Computed values

| crystal | case | method | remark | E_V-referenced ε(-1/-2) of bixbyite In2O3 [eV] |
|---|---|---|---|---|
| interstitial oxygen close to the interface of amorphous Al2O3 with the (001) face of In2O3 in the bixbyite structure | 2.7 Å deep in amorphous Al2O3 measured from interface 2, +2 state with 1 Al, 1 In and 1 O neighbours, -2 state with 2 Al and 2 In neighbours | TASK | one site in one model; a metastable level in HSE06; includes a wider rearrangement of the stack; the defect moves or rebonds away from this site; not converged with the cell's size; its depth differs with its charge; the same calculation in HSE06 missed its lab check | 2.52 |